First-principles data

| Formula | Symmetry | Case | Theory | Result |
|---|---|---|---|---|
| W3MoSe6Te2 | Pmm2 | uniaxial strain ε = -1% along [001] | PBE+D3(BJ) | cell parameter a 3.342 Å; unit-cell edge length b 13.11 Å; c lattice constant 5.711 Å; D_calc 9.132 g/cc; average nearest-neighbor distance ⟨dNN⟩ 2.561 Å; min. W–1NN distance 2.525 Å |
| CaNi4O6 | Cmcm | - | PBE+U | cell parameter a 3.032 Å; unit-cell edge length b 9.850 Å; c lattice constant 14.98 Å |